{"formula": "amorphous InGaZnO4 of low density (5.24 g/cm³)", "case": "Zn atom (neighbours O at 1.89, 1.95, 1.97 and 2.03 Å; nearest metal Ga at 2.88 Å; 3.46 Å from the defect) at an O vacancy (charge +2; the missing O was bonded to 2 Ga and 1 Zn; nearest metals Ga at 2.2 Å, Zn at 2.3 Å, Ga at 2.6 Å, Zn at 3.0 Å and Ga at 3.3 Å)", "xc": "r2SCAN", "remark": "not checked against measurements; a learned potential made the glass; the structure isn't a minimum in HSE06; includes a lasting rearrangement of the glass; without the cell's charged background, about 0.2 eV higher per unit of positive charge; with the core hole its sign may differ", "initial-state Zn 1s core-level shift (CLS) from the mean Zn binding energy in the defect-free film [eV]": -0.35, "initial-state zinc 1s core-electron binding energy minus that of the same atom without the defect [eV]": -0.30}
{"formula": "reaction AlH2(EtCp)* → AlH2* + (EtCp)* on Al/Co-terminated CoAl(110)", "xc": "harmonic transition-state theory on r²SCAN+rVV10//rev-vdW-DF2", "remark": "the same calculation in rev-vdW-DF2 missed its lab check on barriers; the saddle has no imaginary mode on a rigid slab; the energy of spin polarization is rev-vdW-DF2's; the slab's lower magnetic state isn't used", "base-10 logarithm of the forward reaction rate constant in s⁻¹ at 200 °C": 5.5, "base-10 logarithm of the forward reaction rate constant in s⁻¹ at 300 °C": 6.9, "base-10 logarithm of the forward reaction rate constant in s⁻¹ at 400 °C": 7.8, "log10 of the reverse rate coefficient in s⁻¹ per surface site at 300 °C, for unit coverages of the reacting species": 8.1, "log₁₀ of the surface reaction probability per collision from the gas phase at 300 °C": 0.0}
{"formula": "CHCC adsorbed on the N-terminated (10-11) surface of ε-TaN", "xc": "optB88-vdW//rev-vdW-DF2", "remark": "the same calculation in rev-vdW-DF2 missed its lab check", "formation energy relative to CH4(g) and H2(g) [eV]": 3.26}
{"formula": "Si(100)-(2×1), with one NH2 and one H on each dimer, and every NH2 on the same side of the row", "case": "band of the Hf-Cl stretch of Cl bonded to Hf (mixed with the motion of the slab's own bonds; the higher in wavenumber of 2 such; one mode per cell) at the reacting site after the step N-H* + HfCl4 → N-HfCl3* + HCl, 1.2 nm² cell", "xc": "PBEsol", "remark": "not checked against measurements; the product may have lower forms; less sure, as it couples to atoms that were held; rough, from few k-points", "IR intensity per cell summed over both in-plane directions [km/mol]": 26}
{"formula": "a-Si:H with C_H = 10 at.% (simulation cell: H12Si108)", "case": "reaction Si-H + HF → Si-F + H2 of one molecule with one Si-H bond, at one 1.5 Å bond picked for a low product, with the attacked Si bonded to 1 H and 3 Si, and the leaving H to 1 Si, at the transition state", "xc": "r²SCAN+rVV10", "remark": "a learned potential made the glass", "imaginary wavenumber ν̃‡ with the spectator glass atoms fixed [1/cm]": 860, "d(Si–H) between the attacked and leaving atoms [Å]": 1.73, "d(Si–F) between the attacked atom and the F from the molecule [Å]": 2.20, "separation between the incoming molecule's F and the transferred H [Å]": 1.19, "d(H_leaving–H_transferred) [Å]": 0.98}
{"formula": "antipolar o-Hf0.5Zr0.5O2 (Pbca) with Ge substituted at 25% of the cation sites", "case": "fully relaxed, single Hf12Zr12Ge8O64 SQS", "xc": "HSE06 on r²SCAN+rVV10 geometries", "remark": "not checked against measurements", "theoretical band gap (counting any defect levels) [eV]": 4.81}
{"formula": "wurtzite Ga0.75Sc0.25N doped with 33.3% Al on the cation sites", "case": "0 GPa, one Ga20Al16Sc12N48 quasirandom supercell, lowest of the unconstrained ferroelectric switching paths found, 48 formula units", "xc": "HSE06 on r²SCAN+rVV10 geometries", "remark": "not checked against measurements", "ferroelectric switching barrier [meV per formula unit]": 81.3}
{"formula": "CH2-bridged OSG (SiCOH) with CH2 at 25% of the bridging sites (modeled as Si32C16O48H32)", "case": "one CO molecule, at one supercell's bottleneck, ringed by 7 Si and 7 O atoms and centred 2.46 Å from the nearest atom of the empty host, with a closest C–O contact of 2.69 Å", "xc": "PBE0-D3(BJ) on r²SCAN+rVV10 geometries", "remark": "not checked against measurements; the glass is a bond-switching model", "gas permeation barrier, taken as the maximum insertion energy along the easiest path through the glass with respect to the free gas [eV]": 0.39, "overall diffusion barrier along the optimal minimum-energy path (MEP) through the glass, referenced to the lowest-energy site [eV]": 0.68}
{"formula": "C on As's site in free-standing monolayer arsenene (buckled honeycomb)", "xc": "rev-vdW-DF2", "remark": "such values missed their lab check", "donor level (1+/0) above Ev [eV]": -0.10, "donor level (1+/0) below Ec [eV]": 1.67, "CTL (+1/0) w.r.t. vacuum [eV]": -5.59, "acceptor level (0/1−) above Ev [eV]": 1.37, "acceptor level (0/1−) below Ec [eV]": 0.20, "CTL (0/-1) w.r.t. vacuum [eV]": -4.12}
{"formula": "otherwise clean Si(001)-2×1 with one Ge atom in the nearest like top site not bonded to the site", "case": "reaction BH2* → BH* + H* (decomposition of an adsorbed fragment; the group's H moves to a surface Si atom that is three or more bonds from its site, and its B atom bonds to a surface Si atom that is two bonds from its site) at the two atoms of one dimer (Si-BH2 and Si-H), in-plane supercell area 2.36 nm²", "xc": "HSE06-D3(BJ)//r²SCAN+rVV10", "remark": "not checked against measurements; a bare dimer is flat rather than buckled in some state; the surface rearranged as it relaxed", "reaction energy [eV]": -0.45, "energy of reaction to the product, lowest-energy site found [eV]": -0.69}
{"formula": "gaseous RhCp(CO)(CNMe)⁺", "case": "doublet, cation of: carbonyl(cyclopentadienyl)(methyl isocyanide)rhodium", "xc": "ωB97X-D3(BJ)", "shortest Rh–C bond length (central atom to ligand) [Å]": 1.940, "maximum Rh–C distance (central atom to ligand) [Å]": 2.248, "θ(C–Rh–C) [°]": 95, "smallest C–Rh–Cp bond angle [°]": 130, "largest C–Rh–cyclopentadienyl angle [°]": 131}
{"formula": "conversion of adsorbed TaBr5 and adsorbed AlI2 into adsorbed TaBr4 and adsorbed AlBrI2 on Al-terminated Al3Ta(110)", "xc": "RPBE//rev-vdW-DF2", "remark": "this method puts whole depositions too far uphill", "ΔEr (each adsorbed species calculated separately) [eV]": -1.39}
{"formula": "polar orthorhombic (Pca21) ZrO2", "case": "(001) film at -3% in-plane biaxial strain, single-domain switching via the tetragonal structure", "xc": "r²SCAN+rVV10", "remark": "not checked against measurements", "ferroelectric switching barrier [meV per formula unit]": 49.2, "half of the polarisation reversal 2P_s along the c-axis [μC cm⁻²]": 64.3}
{"formula": "α-quartz SiO2", "sg": "P3221", "case": "Pt on Si's site, charge 0, spin 1, about C2 symmetry, nucleus: Pt with 4 O at 1.87 to 1.89 Å, part of the defect and with the most spin", "xc": "HSE06", "Voronoi spin population of the atom [electrons]": 1.028, "PAW-sphere s spin population of the atom [electrons]": 0.002, "local p-channel spin population (PAW-sphere projection) [electrons]": 0.013, "d-projected spin magnetization within the atom's PAW sphere [electrons]": 0.954}
{"formula": "gas-phase ion-pair formation e⁻ + ReO2(NMe2) → ReO2⁻ + NMe2⁺ + e⁻", "xc": "B2GP-PLYP-D3(BJ)//ωB97X-D3(BJ)", "remark": "not checked against measurements; a ground state's spin is unsure; the ion is taken intact, though it has a lower isomer", "reaction threshold energy from thermochemistry at 0 K [eV]": 11.09}
{"formula": "aqueous-phase [Ti(C3H3O4)2(OH)2(H2O)]", "case": "distorted octahedral, singlet, ligand bound by 3 carboxyl O, protonated at carboxyl O ×2; ligand, in any protonation state: malonate", "xc": "ωB97M-V/SMD//B3LYP-D4 with no outer waters", "HOMO eigenvalue [eV]": -10.658, "E_LUMO (possibly a diffuse state) [eV]": -0.007, "Gibbs energy of solvation in a continuum solvent [kJ/mol]": -186.1, "total dipole μ_tot [D]": 13.10}
{"formula": "amorphous HfO2 surface bearing 6.7 OH groups per nm²", "case": "reaction O-H* + HfCp(NMe2)3 → O-Hf(C5H5)(NMe2)2* + HNMe2 (HfCp(NMe2)3 = (cyclopentadienyl)tris(dimethylamido)hafnium) at a full inhibitor layer of aniline (bound by aniline + OH* → C6H6N* + H2O; 4.2 per nm²), less one molecule per cell,, at a gas pressure of 10 Pa, in a 1.19 nm² simulation cell", "xc": "transition-state theory on r²SCAN+rVV10", "remark": "not checked against measurements; a surface atom is drawn up, over an unknown barrier; an unconfirmed saddle; one patch of a glass that a learned potential made; with estimated vibrations", "Arrhenius activation energy at 250 °C, relative to the adsorbed state [eV]": 1.61, "log10(ν / s⁻¹) of the reaction out of the adsorbed state at 250 °C": 10.3, "lg(k/s⁻¹) for the reaction starting from the adsorbed state, 250 °C": -5.3, "lg(k_rev/s⁻¹), T = 250 °C": 11.3, "decadic logarithm of the reaction probability per incident molecule at 250 °C": -17.6}
{"formula": "free-standing rock-salt (Fm-3m) MgO(210) slab with 26 cation layers", "case": "unpassivated", "xc": "r²SCAN+rVV10", "remark": "not checked against measurements", "cation sublattice layer spacing L1–L2 (L1 at the surface, both faces averaged) [Å]": 0.956, "cation sublattice layer spacing L2–L3 (L1 at the surface, both faces averaged) [Å]": 0.731, "cation sublattice layer spacing L3–L4 (L1 at the surface, both faces averaged) [Å]": 1.083, "cation sublattice layer spacing L4–L5 (L1 at the surface, both faces averaged) [Å]": 0.909, "cation sublattice layer spacing L5–L6 (L1 at the surface, both faces averaged) [Å]": 0.929, "cation sublattice layer spacing L6–L7 (L1 at the surface, both faces averaged) [Å]": 0.943}
{"formula": "gaseous trimethoxyborane (B(OMe)3)", "case": "B atom (bonded to 3 O), isolated-molecule calculation", "xc": "PBEsol ΔSCF on r²SCAN+rVV10 geometries", "EB(B 1s) (E_vac = 0, calibrated to one experimental line) [eV]": 197.83, "EB(B 1s) − EB(B 1s of B bonded to 3 Cl in gas-phase BCl3) [eV]": -2.15}
{"formula": "oxidation by H2O2(aq) combined with H3O⁺ of the indium-arsenic bond in the In(OH)2(H2O)-AsH2 cluster used to model InAs", "case": "nonconcerted oxidation, 3 additional explicit H₂O, 1 M preformed etchant complex", "xc": "ωB97M-V/C-PCM//B3LYP-D4", "remark": "this method missed its lab check; includes the metal's uptake of water; the metal may hold too few waters", "ΔG(separated reactants → reactant complex) at 25 °C [kJ/mol]": -70.8, "Gibbs energy of the first intermediate relative to the separated reactants (with the bond whole and no new group other than water on the metal after the oxidant has split, 25 °C) [kJ/mol]": -288.3, "G_rel of the 2nd TS (2 H transfers, T = 25 °C, zero at isolated reactants) [kJ/mol]": -278.3, "Gibbs energy of the second intermediate relative to the separated reactants (with the bond whole and no new group other than water on the metal after the oxidant has split, 25 °C) [kJ/mol]": -296.1, "Gibbs energy of the third activated complex (In-O bond forming) minus the summed Gibbs energies of the individual reactants at 25 °C [kJ/mol]": -298.4, "Gibbs energy of the third intermediate relative to the separated reactants (with the bond whole and a new group other than water on the metal after the oxidant has split, 25 °C) [kJ/mol]": -306.7}
{"formula": "gaseous PH2F", "case": "name: fluorophosphine", "xc": "PBE0-D3(BJ)//ωB97X-D3(BJ)", "ionisation energy (vertical) [eV]": 10.52}
{"formula": "Be-doped Al0.67Sc0.33N in the planar-constrained layered hexagonal phase (6.25% cation substitution, compensating vacancies at 2.08% of N sites)", "case": "fully relaxed, single Al29Sc16Be3N47 SQS", "xc": "r2SCAN", "remark": "not checked against measurements", "relative energy with respect to the wurtzite phase [meV per formula unit]": 102.4}
{"formula": "an O vacancy in amorphous In2O3", "case": "180-atom sample no. 6, Fermi level at the conduction band minimum, against ½O2", "xc": "HISS", "remark": "a learned potential made the glass; not checked against measurements", "formation energy at the most stable site in charge state 0 [eV]": 2.87}
{"formula": "Al_Ni at the Σ5 (310)[001] STGB of CsCl-type NiAl", "case": "substituting on the most compressed Ni site, one antisite atom per 0.78 nm²", "xc": "r2SCAN", "remark": "not checked against measurements", "segregation energy relative to a substitutional site in bulk NiAl (negative = favorable segregation) [eV]": 0.00}
{"formula": "surface reaction Ir(CH2CHCH2)2(CH2CCH2)_ads → Ir(CH2CHCH2)2_ads + CH2CCH2_ads over Ir(111)", "xc": "rev-vdW-DF2", "remark": "this method puts whole depositions too far uphill", "ΔEr (each adsorbed species calculated separately) [eV]": -0.29}
{"formula": "the reaction Ru(C2H5)* + H* → Ru* + C2H6* on Ru(10-15)", "xc": "rev-vdW-DF2", "remark": "this method missed its lab check", "barrier height from the separately adsorbed reactants [eV]": 1.23}
{"formula": "ligand redistribution Nb(CH3)3Cl2(g) + BH3(g) → NbH(CH3)3Cl(g) + BH2Cl(g)", "xc": "CCSD(T)//ωB97X-D3(BJ)", "remark": "not checked against measurements", "heat of reaction ΔH at 298 K [kJ/mol]": 69.9}
{"formula": "hydrogenated amorphous silicon nitride (SiN:H) with 20% H (modelled as Si44N62H26)", "case": "one Kr atom, at one cell's lowest site, centred 3.13 Å from the nearest atom of the undisturbed glass, closest contact Kr to H 3.13 Å", "xc": "r²SCAN on r²SCAN+rVV10 geometries", "remark": "not checked against measurements; the glass is a bond-switching model", "insertion energy (from the gas phase, negative when bound) [eV]": -0.12}
{"formula": "dissociative attachment of a free electron to HfCl3(NSi2H6) (gas phase, products HfCl2(NSi2H6)⁻ and Cl)", "xc": "ωB97M-V//ωB97X-D3(BJ)", "remark": "not checked against measurements", "reaction threshold energy from thermochemistry at 0 K [eV]": 3.93}
{"formula": "TiNBr* → TiBr* + N* on TiN(100) (N/Ti-terminated)", "xc": "optB88-vdW//rev-vdW-DF2", "remark": "this method puts whole depositions too far uphill", "ΔEr (each adsorbed species calculated separately) [eV]": 3.05}
{"formula": "P21/c ZrO2 co-doped with 6.25% Gd on the cation sublattice and 3.12% F on the anion sublattice", "case": "fully relaxed, single Zr30Gd2O62F2 SQS", "xc": "r²SCAN+rVV10", "effective coordination number around Gd": 6.9, "mean Gd bond length [Å]": 2.274, "effective coordination number around Zr": 6.7, "mean Zr bond length [Å]": 2.144, "effective coordination number around O": 3.4, "mean O bond length [Å]": 2.149}
{"formula": "amorphous indium zinc oxide with an atomic In:Zn ratio of 1:2", "case": "Zn atom (bonded to 4 O; 2.57 Å from the defect) at interstitial H (charge +1; as a hydroxyl; nearest metals Zn at 2.4 Å, Zn at 2.6 Å, Zn at 2.6 Å, In at 2.7 Å and Zn at 2.8 Å)", "xc": "r2SCAN", "remark": "not checked against measurements; a learned potential made the glass; without the cell's charged background, about 0.2 eV higher per unit of positive charge; with the core hole its sign may differ", "initial-state Zn 1s core-level shift (CLS) from the mean Zn binding energy in the defect-free film [eV]": 0.19, "initial-state zinc 1s core-electron binding energy minus that of the same atom without the defect [eV]": 0.16}